Calculated properties

- HfZrSn2O8 (Immm): DFT-r2SCAN density 7.067 g/cc, average nearest-neighbor distance 2.072 angstrom, cell parameter a 6.420 angstrom, lattice parameter b 6.788 angstrom, lattice constant c 6.848 angstrom, average nearest-neighbor distance around Hf (CN = 6) 2.084 angstrom
- wurtzite HgS (P63mc): DFT-r2SCAN density 7.411 g/cc, average nearest-neighbor distance 2.565 angstrom, cell parameter a 4.195 angstrom, lattice constant c 6.841 angstrom, average nearest-neighbor distance around Hg (CN = 4) 2.568 angstrom; vs expt.: HgS (cinnabar, P3121): density 8.18 g/cm³ (typical value for natural mineral)
- tetragonal ordered Al$_{0.8}$Ga$_{0.2}$ (I4/m): DFT-r2SCAN density 3.659 g/cc, average nearest-neighbor distance 2.801 angstrom, cell parameter a 6.304 angstrom, lattice constant c 4.058 angstrom, average Ga-site bond length (12 nearest neighbors) 2.840 angstrom
- rhombohedral Al1 B1 Ga3 N5 (R3m): DFT-r2SCAN density 5.192 g/cc, average nearest-neighbor distance 1.814 angstrom, cell parameter a 3.062 angstrom, lattice constant c 37.47 angstrom, mean distance between the N site and its first-shell neighbors 1.875 angstrom